[r2SCAN] NiAs-type IrSb: mean Bader atomic volume of iridium = 20.2 Å³, mean Bader atomic volume of antimony = 18.9 Å³
[r2SCAN+rVV10] ThK2SeS2 (C2/m): mean Bader atomic volume of potassium = 21.6 Å³, mean Bader atomic volume of thorium = 21.7 Å³, mean Bader atomic volume of selenium = 40.5 Å³, mean Bader atomic volume of sulfur = 36.9 Å³
[r2SCAN] Sr2Pd6Sb (strontium palladium antimonide) (C2/m): mean Bader atomic volume of strontium = 17.7 Å³, mean Bader atomic volume of palladium = 20.8 Å³, mean Bader atomic volume of antimony = 21.5 Å³
[r2SCAN] TlBi(SO4)2 (R-3): mean Bader atomic volume of thallium = 29.7 Å³, mean Bader atomic volume of bismuth = 17.7 Å³, mean Bader atomic volume of sulfur = 3.6 Å³, mean Bader atomic volume of oxygen = 16.3 Å³
[r2SCAN] Ta5Ga (Cmmm): mean Bader atomic volume of tantalum = 17.5 Å³, mean Bader atomic volume of gallium = 17.2 Å³
[r2SCAN+rVV10] CsCe2US8 (cesium cerium uranium sulfide) (P-1): mean Bader atomic volume of cesium = 37.5 Å³, mean Bader atomic volume of cerium = 18.9 Å³, mean Bader atomic volume of uranium = 18.2 Å³, mean Bader atomic volume of sulfur = 31.0 Å³
[r2SCAN+U] Ag2NpO4 (silver neptunium oxide) (C2/m): mean Bader atomic volume of silver = 18.5 Å³, mean Bader atomic volume of neptunium = 14.7 Å³, mean Bader atomic volume of oxygen = 13.1 Å³
[r2SCAN] BaIr2GaSi (P4/nmm): mean Bader atomic volume of barium = 22.0 Å³, mean Bader atomic volume of iridium = 23.6 Å³, mean Bader atomic volume of gallium = 14.0 Å³, mean Bader atomic volume of silicon = 12.5 Å³
[r2SCAN] Ni2S (nickel sulfide) (Cmc2_1): mean Bader atomic volume of nickel = 11.7 Å³, mean Bader atomic volume of sulfur = 15.3 Å³
[r2SCAN+rVV10] Ni2IrSe6 (C2/m): mean Bader atomic volume of nickel = 10.6 Å³, mean Bader atomic volume of iridium = 17.1 Å³, mean Bader atomic volume of selenium = 21.7 Å³
[r2SCAN] NaScMo2O8 (sodium scandium molybdenum oxide) (P-3m1): mean Bader atomic volume of sodium = 9.2 Å³, mean Bader atomic volume of scandium = 8.4 Å³, mean Bader atomic volume of molybdenum = 11.1 Å³, mean Bader atomic volume of oxygen = 17.9 Å³
[r2SCAN] MoRh2Al8 (Immm): mean Bader atomic volume of molybdenum = 26.8 Å³, mean Bader atomic volume of rhodium = 32.6 Å³, mean Bader atomic volume of aluminum = 9.2 Å³